DFT results

crystal; system; method; breaking I–H bond length [Å]; Mayer bond order of the scissile iodine–hydrogen bond; r_Ir–I (forming bond) [Å]; Mayer bond order of the forming Ir-I bond; r_Ir–H (forming bond) [Å]; Mayer bond order of the forming Ir-H bond
gas-phase Ir(CH₂CHCH₂)(CO)₂ + HI → IrH(CH₂CHCH₂)I(CO)₂ oxidative addition transition state; singlet pathway; ωB97X-D3(BJ); 1.76; 0.68; 3.16; 0.27; 1.77; 0.31